First-principles data

| Crystal | Symmetry | Functional | Remark | Result |
|---|---|---|---|---|
| MgCdSe2 | P3m1 | PBE0@PBE | - | theoretical VBM–CBM gap 2.94 eV |
| Al₈Pt₄IrNi | P2/m, monoclinic | PBEsol | without LO-TO splitting | ω_max(Γ) 404 cm⁻¹ |
| Mg₂Ba₂Sb₃ | C2/m, monoclinic | rMS-RPBEl | doubtful: it includes the strain energy of another functional's geometry | formation energy -0.86 eV atom⁻¹ |
| CB₄Cl₆O | R3m, rhombohedral | rVV10 | doubtful | hole conductivity effective mass (directional harmonic mean) 5.542 m_0 |